Calculated properties

## free-standing β-Ga2O3 (100) slab (C2/m phase) with 6 cation layers, indexed on a 12.2 × 3.0 × 5.8 Å cell, 2×1 cell, with 1 × (O added as a peroxide) on each face per 35 Å² cell
r2SCAN+rVV10 results
remark: not checked against measurements
tensile (+) or compressive (−) surface stress along the cell's 6.08 Å axis: -1.77 N/m
surface stress τ transverse to the 6.08 Å unit-cell edge (τ > 0 tensile): 0.44 N/m
absolute off-diagonal component of the surface stress tensor, with one axis along the 6.08 Å cell edge: 0.72 N/m